{"formula": "SiH2N(CH3)2(a) → N(CH3)2(a) + SiH2(a), Ti5Si3(0001), Si/Ti termination", "xc": "RPBE//rev-vdW-DF2", "remark": "the program warned about an electronic state", "transition-state energy relative to the adsorbed reactant [eV]": 1.19}
{"formula": "bare (111)-oriented silver surface", "case": "ordered monolayer of C6H6O (R-OH → RO* + ½ H2, R = phenyl)", "xc": "rev-vdW-DF2", "remark": "this kind of calculation missed its lab check", "grafting density giving the lowest per-molecule energy (of 3.47, 3.97 and 4.63) [molecules/nm²]": 4.63}